First-principles data

[PBEsol] Co4NiGe [P-6m2]: cell parameter a = 3.957 Å, c = 4.854 Å, density = 9.258 g/cm3, average nearest-neighbour interatomic distance = 2.299 Å
[MACE-MPA-0 (machine-learned potential)] LiH [Fm-3m], +3% uniaxial strain along [110], other dimensions held: lowest Γ-point phonon frequency excluding acoustic modes (imaginary reported as negative) = 612.6 1/cm
[r2SCAN+rVV10] Cd2BeSeTe2 [P3m1]: calculated band gap = 0.95 eV
[PBEsol] Zn4SnSiO8 [F-43m]: atomic volume = 10.8 Å³ per atom